cassiterite (SnO₂), gallium–nitrogen defect pair (Ga(Sn)–N(O)); DFT (r2SCAN) (remark: Ga_Sn–N_O(+3) has rearranged away from the named sites); metastable (3+/2+) defect level above the top of the valence band: 1.03 eV